Calculated properties

Formula & Space group & Case & Theory & Remark & Result \\
\hline
In2BAl2P5 & I-4m2, #119 & - & GGA-PBEsol & - & S-wave velocity of the polycrystalline material 3.395 km/s; Debye temperature ΘD from the average sound velocity 413.7 K \\
CsBiSSe & R3m & +1.6% biaxial strain in the (0001) plane, other dimensions held & TASK & - & directionally averaged hole effective mass (harmonic mean) 1.173 m_e \\
A15 Cr3Ge & - & - & HSE06 hybrid DFT & - & electronic density of states near the Fermi level (within about 0.2 eV) 0.462 states/eV per atom \\
La3Co2O7 & I4/mmm & - & r2SCAN meta-GGA & - & average volume per atom 12.3 A^3/atom \\
UCo2Ni2Sn & Imm2, #44 & - & GGA-PBEsol & - & formation energy per atom -0.18 eV per atom \\
Ta2SnS4Se2 & P3m1, #156 & - & HSE06+D3(BJ) & doubtful: it includes the strain energy of another functional's geometry & formation energy per atom -0.77 eV per atom \\
TaPt6Ga & Cmmm, #65 & - & MACE-MPA-0 (machine-learned potential) & - & G_Hill 81.71 GPa; VRH Young's modulus 221.2 GPa; max. Γ phonon freq. (computed cell) 188.8 cm^-1; energy relative to the P4/mmm ordering 27.27 meV per atom; Poisson's ratio (Voigt–Reuss–Hill average) 0.353; longitudinal wave speed cL in a polycrystal 4.362 km/s \\
SrCu3Al2 & P6/mmm, #191 & - & HSE06 hybrid DFT & - & average volume per atom 17.6 A^3/atom \\
Cs2NaLi2Br5 & P1, #1 & P1 order & DFT-LDA & - & directionally averaged hole effective mass (harmonic mean) 1.285 m_e \\
CoPt3 & Pm-3m & -0.5% uniaxial strain along [001] & WC & - & orbital moment of the most magnetic element 0.059 μB \\
LaGaAsBi & C2221, #20 & - & GGA-PBEsol & - & formation energy per atom -0.71 eV per atom \\
HfTi3Mo2Ge4 & Amm2, #38 & - & r2SCAN meta-GGA & - & average volume per atom 16.1 A^3/atom \\
SrZnAsH & R-3m, #166 & - & GGA-PBEsol & - & average volume per atom 19.3 A^3/atom \\
CAl4I6O & R3m, #160 & - & mBEEF & - & directionally averaged hole effective mass (harmonic mean) 0.928 m_e \\
Y4CuZn & P4/mmm & - & AM05 & doubtful: it includes the strain energy of another functional's geometry & formation energy per atom -0.15 eV per atom \\
Pb5Si4C3 & Pm, #6 & at 0.5 GPa & HSE06 hybrid DFT & - & calculated band gap Eg 0.00 eV \\